A N substitutional on O neighboring a Ge substitutional on In in bixbyite In2O3 (charge +1, spin 1/2, on the In site with 6 O at a mean 2.18 Å, about C1 symmetry, nucleus: In with 6 O at 2.12 to 2.29 Å, 4.06 Å from the atom with the most spin) was studied in PBEsol on HSE06 geometries (remark: this charge is never the stable one; the sign means little, as η is near 1), where its C_Q(¹¹⁵In) equals -133 MHz.
Antisite Zn on the Ga sublattice in monoclinic InGaZnO4 in P2/m, #10 (Ga and Zn ordered in rows, charge 0, spin 1/2, about Cs symmetry, nucleus: In with 6 O at 2.15 to 2.25 Å, 3.15 Å from the atom with the most spin) was studied in r²SCAN on HSE06 geometries, where its C_Q(¹¹⁵In) equals 184 MHz and its Voronoi atomic spin population ρ equals -0.002 electrons.